{"compound": "amorphous indium zinc oxide with an atomic In:Zn ratio of 5:1", "system": "O atom (bonded to 2 In and 2 Zn at 1.98 to 2.30 Å), defect-free, melt-quenched sample 2", "method": "DFT-r2SCAN", "remark": "such values missed their lab check; a learned potential made the glass", "quadrupole coupling C_Q of ¹⁷O [MHz]": -2.41, "field-gradient asymmetry η": 0.81}
{"compound": "gaseous VS", "system": "name: vanadium monosulfide", "method": "ωB97M-V without VV10//ωB97X-D3(BJ)", "remark": "not checked against measurements", "mean static electronic polarizability [Å³]": 12.6}
{"compound": "amorphous multicomponent oxide with In, Ga and Zn cations in a mole ratio of 1:2:1", "system": "Ga atom (bonded to 4 O; 3.49 Å from the defect) at an O vacancy (charge +2; the missing O was bonded to 1 In and 2 Ga; nearest metals In at 1.8 Å, Ga at 1.9 Å, Ga at 2.2 Å, Ga at 3.5 Å and Zn at 3.7 Å)", "method": "DFT-r2SCAN", "remark": "such values missed their lab check; a learned potential made the glass; includes a lasting rearrangement of the glass", "quadrupole coupling C_Q of ⁷¹Ga [MHz]": -21.1, "field-gradient asymmetry η": 0.28}
{"compound": "diamond cubic silicon", "system": "In_Si-v_Si complex, N↑ − N↓ equivalent to 2 μB at q = -1 and 1 μB at q = -2", "method": "HISS", "remark": "it has rearranged away from the named sites; the spin is unsure; this method missed its lab check", "transition level above valence band (-1/-2) [eV]": 1.36, "transition level below conduction band (-1/-2) [eV]": 0.06}
{"compound": "pair of neutral Fe and Sr atoms in vacuum", "system": "energetically lowest electronic state obtained", "method": "scalar-relativistic r2SCAN", "highest occupied orbital energy (1.2 Å apart) [eV]": -3.67, "highest occupied orbital energy (1.3 Å apart) [eV]": -2.92, "highest occupied orbital energy (1.4 Å apart) [eV]": -2.38, "highest occupied orbital energy (1.5 Å apart) [eV]": -2.87, "highest occupied orbital energy (1.6 Å apart) [eV]": -3.00, "highest occupied orbital energy (1.8 Å apart) [eV]": -3.04}
{"compound": "tetragonal (P42/nmc) HfO2 co-doped with 6.25 at.% Ba and 6.25 at.% Mo (cation basis)", "system": "zero external stress, random alloy modelled by one Hf28Ba2Mo2O64 SQS", "method": "r2SCAN+rVV10", "remark": "the tetragonal cell is distorted, and is tetragonal only on average", "effective coordination number of Ba": 7.9, "mean bond length of Ba [Å]": 2.556, "effective coordination number of Hf": 6.5, "mean bond length of Hf [Å]": 2.134, "effective coordination number of Mo": 4.2, "mean bond length of Mo [Å]": 1.815}
{"compound": "bare ruthenium(0001)", "system": "reaction Ru(EtCp)(dmpd) → C14H19Ru* + H* (by C-H scission; Ru(EtCp)(dmpd) = (2,4-dimethylpentadienyl)(ethylcyclopentadienyl)ruthenium), surface cell area 1.01 nm²", "method": "rev-vdW-DF2//r2SCAN+rVV10", "remark": "r2SCAN+rVV10 missed its lab check on barriers; a lower path may exist", "transition-state energy (relative to the separated reactants) [eV]": -1.16}
{"compound": "underdense amorphous InGaZnO4 of density 5.53 g/cm³", "system": "O atom (bonded to 2 In and 2 Zn; 3.55 Å from the defect) at interstitial H (charge +1; as a hydroxyl; nearest metals Zn at 2.5 Å, Ga at 2.7 Å, In at 2.8 Å, Zn at 2.9 Å and Zn at 3.0 Å)", "method": "HSE06 on r2SCAN geometries", "remark": "such values missed their lab check; a learned potential made the glass", "quadrupole coupling C_Q of ¹⁷O [MHz]": -1.26}
{"compound": "the aqueous conversion of [VO(C3H2O4)(OH)(H2O)2] (distorted octahedral, singlet, ligand bound by 2 carboxyl O) to [VO2(C3H3O4)(H2O)] (trigonal bipyramidal, singlet, ligand bound by 2 carboxyl O, protonated at carboxyl O)", "system": "balanced by liquid water; ligand, in any protonation state: malonate", "method": "LC-ωPBE-D3(BJ)/SMD//B3LYP-D4 with no outer waters", "remark": "not checked against measurements", "standard Gibbs energy change at 25 °C [kJ/mol]": -6.8}
{"compound": "gas-phase ion-pair formation e⁻ + GeMe3(OCH2CF3) → GeMe2(OCH2CF3)⁺ + CH3⁻ + e⁻", "method": "ωB97M-V//ωB97X-D3(BJ)", "remark": "not checked against measurements", "thermochemical threshold energy at 0 K [eV]": 9.76}
{"compound": "corundum (alumina)", "system": "C_Al-O_i complex, charge 0, spin 1/2, about C1 symmetry, nucleus: Al with 6 O at 1.81 to 2.08 Å, 1.88 Å from the atom with the most spin", "method": "r2SCAN on HSE06 geometries", "remark": "this charge is never the stable one; the isotropic part lacks core polarization", "isotropic ²⁷Al hyperfine coupling a [MHz]": -16.3, "axial ²⁷Al hyperfine coupling b (A∥ = a + 2b) [MHz]": 0.95}
{"compound": "O(2×1)/Mo(110) with threefold-hollow adsorption at θ_O = 0.5", "system": "surface Mo atom (bonded to O and 10 Mo, and to O of the adsorbate; 1.1 Å below the adsorbate-free surface's top heavy atom) beside the adsorbed product of the step MeOH → OMe* + H* (MeOH dissociates at a bond to H), θ = 0.89 nm⁻²", "method": "PBEsol ΔSCF on r2SCAN+rVV10 geometries", "remark": "the product may have lower forms", "core-level Mo 3d5/2 binding energy (from the Fermi level, calibrated to one measured line) [eV]": 228.20, "core-level Mo 3d5/2 binding-energy shift (relative to the substrate's own line) [eV]": 0.30}